Simulation summary

Ge in P43212, (001) surface, 5.4 Å film, hydrogen-capped / DFT (PBE) / E_surf with the bulk solid and H2 molecules as reference states 0.458 J/m2